Simulation summary

When BaSbO₂Cl (Cmcm) is calculated with HSE06, the theoretical smallest direct band-gap energy Eg,dir is 4.04 eV.

When SrHfF₆ (Cmme) is calculated with PBE, the magnetic moment per atom is 0.0 μB/atom.

When Mn₂ZrW₂I₁₄ (C2) is calculated with r2SCAN+U+rVV10, the mass density is 5.56 g cm⁻³.

We ran r2SCAN+rVV10 on Rb₄PdC₁₆Cl₆ (Cm) and found that its V/N is 18 Å^3/atom.